Relaxed structures from a DFT study of N on As's site at the As core of the perfect 60° dislocation in GaAs (F-43m)

They can include metastable forms and reference structures, such as a clean host or a free molecule. Learned potentials proposed many of the starting structures, and made any amorphous part.

The defect in the dipole's cell (As287Ga288N, charge -1, net moment 1 μB), relaxed in r2SCAN:
576
Lattice="18.9511 -19.7375 -0.8986 22.6495 19.7375 0.508 0 0 16.0337" pbc="T T T"
As 24.839 -0.444 -0.229
As 23.03 -3.727 0.02
Ga 18.342 -2.894 0.016
Ga 25.332 -2.883 0.016
Ga 23.192 -6.193 0.144
As 16.1 -3.759 0.126
As 20.655 -16.881 0.208
Ga 23.048 -16.069 0.215
As 23.2 -13.593 0.233
Ga 25.565 -12.802 0.241
As 25.616 -10.303 0.224
Ga 20.939 -9.473 0.227
As 20.885 -7.011 0.173
As 27.961 -6.931 0.199
Ga 16.271 -6.197 0.247
As 30.34 -3.444 0.186
Ga 16.13 -16.039 0.27
As 16.28 -13.583 0.334
Ga 18.591 -12.757 0.271
As 18.632 -10.302 0.278
Ga 27.955 -9.45 0.253
Ga 30.302 -6.003 0.266
Ga 14.066 -9.453 0.41
As 14.002 -7.026 0.431
As 11.781 -10.261 0.529
Ga 11.608 -2.975 0.476
Ga 32.875 -2.743 0.493
As 11.103 -0.6 0.48
As 7.163 -7.031 0.735
Ga 9.453 -6.269 0.67
As 40.418 -0.446 0.66
As 33.503 -0.32 0.741
Ga 35.914 0.448 0.693
As 36.464 2.873 0.841
As 9.413 -3.877 0.857
Ga 5.145 -2.872 0.89
As 5.605 -0.464 1.049
Ga 1.195 0.423 1.047
Ga 32.143 3.978 1.012
Ga 34.446 7.067 0.97
As 29.907 3.118 1.15
As 32.136 6.368 1.066
As 8.826 2.586 1.172
Ga 11.346 3.4 1.245
As 11.317 5.971 1.233
Ga 27.568 7.085 1.242
Ga 29.821 10.301 1.17
Ga 8.048 0.112 1.329
Ga 13.651 6.902 1.312
As 13.659 9.428 1.265
As 27.53 9.504 1.26
Ga 16.002 10.259 1.341
As 16.061 12.75 1.349
Ga 25.325 13.58 1.342
As 16.277 2.823 1.444
Ga 25.454 3.741 1.41
As 18.416 6.143 1.398
As 25.322 6.187 1.351
Ga 20.719 6.974 1.398
As 20.673 9.436 1.373
Ga 22.976 10.274 1.35
As 23.022 12.727 1.38
Ga 18.42 13.55 1.393
As 25.481 16.022 1.422
As 14.474 -0.549 1.521
As 23.221 2.852 1.499
Ga 18.573 3.675 1.479
As 18.612 16.016 1.455
Ga 20.986 16.856 1.463
Ga 16.702 0.373 1.677
Ga 23.635 0.413 1.731
As 21.384 -0.454 1.752
As 28.286 -0.362 1.77
As 19.532 -3.73 2.039
Ga 21.807 -2.897 1.993
As 26.613 -3.669 2.064
Ga 14.938 -2.924 2.118
Ga 28.955 -2.779 2.119
Ga 30.274 0.909 2.069
Ga 19.551 -16.044 2.223
Ga 22.055 -12.761 2.237
As 22.104 -10.292 2.231
Ga 24.435 -9.481 2.221
As 17.429 -7.022 2.246
As 24.4 -7 2.163
Ga 19.709 -6.185 2.17
Ga 26.723 -6.152 2.183
As 17.206 -16.891 2.261
As 19.72 -13.584 2.265
As 29.118 -10.314 2.273
Ga 17.493 -9.468 2.287
As 31.478 -6.896 2.302
Ga 15.186 -12.724 2.352
As 15.202 -10.288 2.389
Ga 33.854 -6.129 2.45
Ga 12.86 -6.202 2.457
As 12.728 -3.779 2.474
As 34.012 -3.642 2.504
Ga 10.637 -9.474 2.555
As 10.605 -7.069 2.621
Ga 36.447 -2.865 2.568
As 36.966 -0.433 2.686
Ga 39.352 0.413 2.676
Ga 6.087 -6.159 2.755
Ga 8.388 -2.678 2.843
Ga 32.574 0.733 2.79
As 6.17 -3.738 2.875
N 8.458 -0.777 2.95
Ga 35.467 3.8 2.866
As 2.253 -0.435 3.044
As 33.176 3.09 2.985
As 35.541 6.225 2.95
Ga 4.663 0.348 3.137
As 5.228 2.803 3.102
Ga 7.68 3.58 3.108
As 7.771 6.081 3.147
Ga 31.003 7.133 3.093
Ga 28.767 3.914 3.171
As 28.725 6.322 3.229
Ga 10.135 6.902 3.193
As 30.97 9.536 3.152
Ga 12.491 10.309 3.247
As 12.725 2.747 3.277
As 14.902 6.134 3.34
As 24.123 9.457 3.347
Ga 26.404 10.322 3.28
As 26.437 12.755 3.329
As 26.607 2.913 3.422
Ga 15.031 3.655 3.397
As 21.892 6.155 3.409
Ga 17.224 6.968 3.388
Ga 24.17 7.008 3.36
As 17.187 9.443 3.355
Ga 19.513 10.26 3.376
As 19.568 12.725 3.396
Ga 21.896 13.557 3.394
Ga 24.415 16.879 3.443
Ga 13.359 0.314 3.459
As 19.78 2.847 3.514
Ga 22.051 3.697 3.488
As 22.081 16.013 3.458
As 17.925 -0.453 3.742
Ga 20.181 0.398 3.715
Ga 27.054 0.495 3.722
As 24.837 -0.442 3.78
As 23.028 -3.725 4.027
Ga 18.352 -2.889 4.024
Ga 25.331 -2.881 4.024
As 16.115 -3.758 4.132
As 20.661 -16.885 4.216
Ga 23.056 -16.064 4.197
As 23.203 -13.59 4.238
Ga 25.569 -12.803 4.248
As 25.617 -10.305 4.235
Ga 20.939 -9.472 4.233
As 20.885 -7.01 4.18
As 27.962 -6.934 4.212
Ga 23.192 -6.191 4.152
As 30.34 -3.444 4.196
Ga 16.13 -16.039 4.278
As 16.281 -13.583 4.34
Ga 18.591 -12.755 4.276
As 18.632 -10.298 4.283
Ga 27.957 -9.457 4.27
Ga 16.281 -6.196 4.252
Ga 30.302 -6.004 4.277
Ga 14.072 -9.462 4.407
As 14.015 -7.039 4.422
As 11.783 -10.261 4.529
Ga 11.655 -2.925 4.536
Ga 32.875 -2.743 4.502
Ga 9.043 0.139 4.517
Ga 9.455 -6.213 4.609
As 11.425 -0.5 4.566
As 7.172 -7.007 4.737
As 9.423 -3.795 4.726
As 40.416 -0.446 4.674
As 33.502 -0.319 4.75
Ga 35.913 0.447 4.703
As 36.464 2.873 4.849
Ga 5.107 -2.82 4.876
As 5.867 -0.524 5.03
As 8.946 2.654 5.026
Ga 32.143 3.978 5.02
Ga 34.446 7.067 4.976
Ga 1.196 0.416 5.056
As 32.136 6.368 5.073
As 29.907 3.118 5.157
Ga 11.356 3.56 5.183
As 11.326 6.066 5.208
Ga 27.571 7.092 5.25
Ga 29.829 10.32 5.176
Ga 13.669 6.926 5.32
As 13.667 9.444 5.274
As 27.537 9.514 5.267
Ga 25.321 13.576 5.348
Ga 25.454 3.744 5.42
As 18.414 6.146 5.409
As 25.325 6.191 5.36
Ga 20.717 6.975 5.408
As 20.67 9.435 5.381
Ga 16.007 10.267 5.352
Ga 22.973 10.272 5.358
As 23.019 12.724 5.388
As 16.064 12.755 5.36
Ga 18.422 13.552 5.405
As 25.471 16.012 5.429
As 16.281 2.825 5.454
As 23.222 2.854 5.51
Ga 18.573 3.682 5.496
As 18.614 16.017 5.468
Ga 20.988 16.856 5.476
As 14.579 -0.525 5.6
Ga 16.78 0.394 5.743
Ga 23.633 0.413 5.742
As 21.381 -0.454 5.767
As 28.285 -0.362 5.778
As 19.535 -3.732 6.049
Ga 21.809 -2.897 6.004
As 26.611 -3.669 6.073
Ga 14.965 -2.912 6.129
Ga 28.953 -2.779 6.128
Ga 30.273 0.909 6.077
Ga 19.553 -16.042 6.224
Ga 22.054 -12.761 6.241
As 22.103 -10.292 6.239
Ga 24.435 -9.48 6.229
As 24.398 -7 6.172
Ga 19.71 -6.186 6.177
Ga 26.722 -6.152 6.193
As 17.207 -16.889 6.269
As 19.719 -13.581 6.272
As 29.121 -10.337 6.292
Ga 17.493 -9.468 6.293
As 17.43 -7.024 6.254
As 31.477 -6.9 6.312
Ga 15.186 -12.724 6.359
As 15.202 -10.289 6.394
Ga 10.629 -9.452 6.539
Ga 12.878 -6.249 6.451
Ga 33.852 -6.131 6.46
As 12.775 -3.838 6.469
As 34.011 -3.643 6.514
As 10.591 -7.041 6.586
Ga 36.446 -2.865 6.579
As 36.965 -0.432 6.698
Ga 12.557 0.252 6.705
Ga 39.351 0.415 6.687
Ga 6.069 -6.193 6.769
As 6.132 -3.777 6.846
Ga 8.422 -3.036 6.827
Ga 32.573 0.734 6.798
Ga 35.466 3.8 6.873
As 9.03 -0.68 7.001
As 2.284 -0.442 7.042
Ga 4.709 0.338 6.966
As 33.176 3.09 6.992
As 35.541 6.225 6.956
As 5.236 2.79 7.079
Ga 7.699 3.491 7.059
As 7.786 6.024 7.126
Ga 31.003 7.134 7.099
As 12.591 2.718 7.176
Ga 28.766 3.914 7.178
As 28.724 6.322 7.236
Ga 10.144 6.866 7.22
As 30.969 9.537 7.157
As 14.867 6.071 7.347
Ga 12.489 10.302 7.259
Ga 26.396 10.307 7.288
As 26.423 12.736 7.337
As 26.607 2.912 7.43
Ga 14.962 3.56 7.4
As 21.888 6.15 7.418
Ga 17.193 6.933 7.399
Ga 24.165 7.002 7.369
As 17.174 9.419 7.364
As 24.115 9.449 7.355
Ga 19.502 10.246 7.386
As 19.565 12.715 7.405
Ga 21.894 13.552 7.403
Ga 24.421 16.876 7.447
As 19.777 2.84 7.526
Ga 22.046 3.694 7.5
As 22.084 16.009 7.471
Ga 20.193 0.394 7.744
Ga 27.053 0.494 7.731
As 17.945 -0.459 7.792
As 24.836 -0.443 7.79
As 23.027 -3.728 8.038
Ga 18.345 -2.898 8.031
Ga 25.329 -2.882 8.034
As 20.667 -16.882 8.216
Ga 23.064 -16.072 8.188
As 23.206 -13.598 8.237
Ga 25.578 -12.829 8.233
As 25.621 -10.323 8.233
Ga 20.938 -9.472 8.242
As 20.883 -7.01 8.191
As 27.961 -6.939 8.22
Ga 23.191 -6.195 8.163
As 16.107 -3.764 8.162
As 30.338 -3.447 8.204
Ga 16.129 -16.036 8.285
As 16.279 -13.58 8.35
Ga 18.59 -12.753 8.284
As 18.63 -10.297 8.293
Ga 27.958 -9.463 8.277
Ga 16.278 -6.194 8.259
Ga 30.301 -6.007 8.285
Ga 14.071 -9.471 8.417
As 14.016 -7.053 8.435
As 11.109 -0.629 8.39
As 11.775 -10.252 8.521
Ga 11.655 -2.993 8.482
Ga 32.873 -2.743 8.511
Ga 9.469 -6.333 8.648
As 7.162 -7.042 8.746
As 40.431 -0.446 8.677
Ga 35.909 0.45 8.711
As 9.464 -3.954 8.77
As 33.499 -0.319 8.758
Ga 5.174 -2.874 8.886
As 36.462 2.876 8.858
Ga 8.134 0.325 9.037
Ga 1.217 0.42 9.047
Ga 32.143 3.978 9.027
Ga 34.441 7.075 8.975
As 5.709 -0.458 9.054
As 8.829 2.722 9.134
As 32.134 6.368 9.079
As 29.907 3.115 9.164
Ga 11.354 3.389 9.226
As 11.321 5.961 9.237
Ga 29.817 10.292 9.186
Ga 13.649 6.892 9.325
Ga 27.566 7.079 9.259
As 13.658 9.421 9.281
As 27.525 9.496 9.276
Ga 25.452 3.737 9.429
As 18.399 6.121 9.415
As 25.319 6.182 9.369
Ga 20.703 6.962 9.415
As 20.666 9.426 9.39
Ga 15.999 10.254 9.358
Ga 22.97 10.269 9.366
As 16.061 12.746 9.367
As 23.024 12.725 9.397
Ga 18.419 13.547 9.412
Ga 25.329 13.582 9.357
As 25.498 16.029 9.436
As 14.422 -0.651 9.491
As 16.233 2.772 9.459
As 23.219 2.848 9.519
Ga 18.53 3.647 9.494
As 18.614 16.014 9.475
Ga 20.99 16.856 9.483
Ga 16.609 0.301 9.723
As 21.388 -0.458 9.787
As 28.285 -0.365 9.786
Ga 23.638 0.41 9.756
Ga 21.804 -2.901 10.014
As 19.528 -3.733 10.062
As 26.611 -3.673 10.081
Ga 28.952 -2.782 10.136
Ga 30.273 0.907 10.085
Ga 19.555 -16.04 10.228
Ga 22.059 -12.764 10.246
As 22.103 -10.296 10.245
Ga 24.44 -9.498 10.235
As 24.4 -7.012 10.179
Ga 19.705 -6.187 10.189
Ga 26.721 -6.157 10.201
Ga 14.964 -2.908 10.182
As 17.209 -16.887 10.274
As 19.721 -13.581 10.278
As 29.123 -10.345 10.297
Ga 17.488 -9.468 10.304
As 17.425 -7.025 10.265
As 31.477 -6.904 10.319
Ga 15.184 -12.724 10.37
As 15.197 -10.29 10.408
Ga 12.866 -6.254 10.458
Ga 33.851 -6.133 10.466
As 12.765 -3.849 10.461
As 34.01 -3.645 10.52
Ga 10.637 -9.502 10.563
As 10.606 -7.107 10.625
Ga 36.445 -2.865 10.584
As 36.966 -0.432 10.701
Ga 39.352 0.417 10.685
Ga 6.075 -6.208 10.776
Ga 8.458 -3.086 10.823
Ga 32.573 0.735 10.808
As 6.156 -3.782 10.876
Ga 35.463 3.808 10.88
As 33.175 3.092 11.001
As 35.534 6.235 10.963
As 9.041 -0.719 11.111
As 2.279 -0.431 11.054
Ga 4.672 0.408 11.07
As 5.218 2.839 11.111
Ga 7.663 3.591 11.141
Ga 30.999 7.122 11.109
Ga 28.766 3.906 11.187
As 7.771 6.082 11.165
As 28.721 6.312 11.245
Ga 10.152 6.856 11.225
As 30.965 9.521 11.168
As 12.671 2.645 11.276
Ga 12.489 10.297 11.264
Ga 26.393 10.303 11.296
As 26.425 12.736 11.346
Ga 13.196 0.15 11.399
As 26.606 2.907 11.438
Ga 14.974 3.602 11.409
As 14.877 6.095 11.356
As 21.882 6.145 11.424
Ga 17.202 6.943 11.404
Ga 24.16 6.998 11.376
As 17.178 9.425 11.371
As 24.113 9.447 11.363
Ga 19.505 10.25 11.393
As 19.568 12.718 11.413
Ga 21.898 13.555 11.41
As 19.763 2.835 11.526
Ga 22.035 3.688 11.503
As 22.093 16.012 11.476
Ga 24.434 16.876 11.455
Ga 20.161 0.389 11.742
Ga 27.057 0.49 11.74
As 17.907 -0.47 11.761
As 24.841 -0.446 11.8
As 23.028 -3.732 12.045
Ga 25.329 -2.884 12.042
Ga 18.342 -2.897 12.051
As 20.654 -16.877 12.23
Ga 23.042 -16.051 12.222
As 20.883 -7.014 12.198
As 27.962 -6.943 12.227
Ga 23.191 -6.198 12.167
As 16.114 -3.788 12.173
As 30.339 -3.448 12.211
Ga 16.131 -16.036 12.293
As 23.2 -13.584 12.256
Ga 18.59 -12.755 12.292
Ga 25.573 -12.816 12.28
As 18.628 -10.299 12.301
As 25.619 -10.316 12.256
Ga 20.937 -9.476 12.25
Ga 27.96 -9.469 12.286
Ga 16.274 -6.215 12.28
Ga 30.301 -6.009 12.292
As 16.278 -13.58 12.359
Ga 14.066 -9.469 12.431
As 14.005 -7.049 12.449
As 11.146 -0.634 12.409
Ga 11.639 -3.013 12.476
Ga 32.873 -2.743 12.517
As 11.776 -10.262 12.556
Ga 9.472 -6.353 12.663
As 40.418 -0.444 12.681
Ga 35.913 0.451 12.716
As 7.161 -7.048 12.758
As 9.461 -3.975 12.794
As 33.502 -0.319 12.765
Ga 5.174 -2.872 12.91
As 36.463 2.878 12.862
Ga 32.142 3.976 13.038
Ga 34.443 7.067 12.997
As 5.714 -0.458 13.088
Ga 8.155 0.309 13.137
Ga 1.191 0.427 13.055
As 32.134 6.365 13.091
As 8.836 2.72 13.153
As 29.907 3.114 13.175
Ga 11.369 3.415 13.243
Ga 29.815 10.286 13.194
As 11.322 5.974 13.253
Ga 13.653 6.899 13.336
Ga 27.564 7.076 13.266
As 13.659 9.425 13.291
As 27.524 9.494 13.284
Ga 25.45 3.736 13.434
As 18.406 6.133 13.424
As 25.318 6.181 13.375
Ga 20.71 6.968 13.423
As 20.669 9.431 13.398
Ga 16.001 10.256 13.366
Ga 22.973 10.272 13.375
As 16.061 12.748 13.375
As 23.025 12.728 13.405
Ga 18.42 13.548 13.419
Ga 25.331 13.581 13.367
As 25.501 16.029 13.447
As 16.25 2.811 13.469
As 23.217 2.847 13.522
Ga 18.551 3.664 13.506
As 18.614 16.015 13.481
Ga 20.99 16.856 13.487
As 14.433 -0.563 13.597
Ga 16.668 0.36 13.709
As 21.382 -0.461 13.78
As 28.288 -0.364 13.796
Ga 23.632 0.409 13.758
Ga 21.807 -2.903 14.021
As 19.533 -3.736 14.071
As 26.612 -3.67 14.088
Ga 14.927 -2.936 14.14
Ga 28.954 -2.78 14.144
Ga 30.276 0.907 14.095
Ga 19.549 -16.04 14.246
Ga 24.433 -9.48 14.246
As 24.398 -7.001 14.187
Ga 19.708 -6.19 14.197
Ga 26.722 -6.152 14.206
As 17.205 -16.889 14.284
As 19.717 -13.581 14.289
Ga 22.052 -12.762 14.266
As 22.102 -10.293 14.256
As 29.122 -10.346 14.308
Ga 17.491 -9.474 14.317
As 17.428 -7.031 14.28
As 31.476 -6.902 14.327
Ga 15.184 -12.721 14.381
As 15.197 -10.285 14.422
Ga 12.86 -6.238 14.472
Ga 33.851 -6.132 14.474
As 12.728 -3.827 14.483
As 34.01 -3.644 14.528
Ga 10.631 -9.476 14.588
Ga 36.445 -2.864 14.59
As 10.594 -7.073 14.667
As 36.965 -0.432 14.708
Ga 39.351 0.416 14.698
Ga 6.075 -6.196 14.785
Ga 32.576 0.733 14.816
As 6.164 -3.773 14.895
Ga 8.476 -3.079 14.851
Ga 35.467 3.8 14.891
As 33.177 3.09 15.01
As 35.54 6.225 14.977
As 2.245 -0.429 15.056
Ga 4.621 0.415 15.07
As 5.21 2.832 15.123
Ga 31.001 7.127 15.118
As 8.993 -0.712 15.233
Ga 7.679 3.524 15.192
Ga 28.765 3.91 15.196
As 7.775 6.042 15.193
Ga 10.144 6.852 15.243
As 30.966 9.527 15.178
As 12.667 2.694 15.304
As 28.722 6.317 15.254
Ga 12.487 10.299 15.273
Ga 26.397 10.307 15.305
As 26.605 2.91 15.446
Ga 14.991 3.614 15.431
As 14.882 6.104 15.367
As 21.889 6.15 15.432
Ga 17.208 6.95 15.414
Ga 24.166 7.002 15.384
As 17.181 9.43 15.38
As 24.117 9.45 15.372
Ga 19.508 10.253 15.402
As 19.568 12.72 15.42
As 26.427 12.74 15.356
Ga 21.897 13.556 15.418
Ga 13.101 0.222 15.458
As 19.778 2.843 15.534
Ga 22.048 3.693 15.51
As 22.088 16.013 15.483
Ga 24.426 16.877 15.462
Ga 20.176 0.395 15.739
Ga 27.055 0.493 15.747
As 17.92 -0.46 15.756
